Calculated properties

HSE06 on r2SCAN geometries gives an O atom (bonded to 1 Ga and 2 Zn; 3.41 Å from the defect) at an O vacancy (charge 0; the missing O was bonded to 3 Ga; nearest metals Ga at 1.2 Å, Ga at 1.7 Å, Ga at 3.0 Å, Zn at 3.1 Å and Ga at 3.5 Å) in amorphous phase of In-Ga-Zn-O with 1:4:1 cation stoichiometry (remark: such values missed their lab check; a learned potential made the glass) a ¹⁷O quadrupolar coupling constant C_Q of -3.42 MHz.